Computed values

## hcp Ag, point defect Ni$_{\mathrm{Ag}}$, site fraction 1/36
r²SCAN+rVV10 results
remark: doubtful
substitution energy: 1.01 eV

## ordered Ga$_{0.25}$Al$_{0.75}$Sb (space group Cc, monoclinic), point defect Mg$_{\mathrm{Al}}$ (site 1 of 3), site fraction 1/12
PET-OMat-S (machine-learned potential) results
substitution energy: 0.15 eV

## L12 Ni$_3$Pt, point defect Si$_{\mathrm{Pt}}$, site fraction 1/8
PET-OMat-S (machine-learned potential) results
substitution energy: -1.02 eV

## Mo$_2$Hg$_2$O$_7$ (space group P-1, triclinic), point defect Ta$_{\mathrm{Mo}}$ (site 1 of 2), site fraction 1/8
r²SCAN+rVV10+SOC results
remark: doubtful: it includes the strain energy of another functional's geometry
substitution energy: -1.12 eV

## Ga$_3$Ru$_2$Ca (space group Cmcm, orthorhombic), point defect Pd$_{\mathrm{Ru}}$, site fraction 1/8
DFT (PBEsol) results
substitution energy: -0.97 eV

## CaRuFeP2 (space group I-4m2), Te substituting for P, 1 in 10
r2SCAN meta-GGA results
substitution energy: 2.12 eV

## Cr3Si-type AlNb$_3$, point defect Mg$_{\mathrm{Al}}$, site fraction 1/16
DFT (PBEsol) results
substitution energy: 1.78 eV

## Sn$_6$MgCa (space group P4/mmm, tetragonal), point defect Ta$_{\mathrm{Ca}}$, site fraction 1/4
r²SCAN+SOC results
remark: doubtful: it includes the strain energy of another functional's geometry
substitution energy: 3.10 eV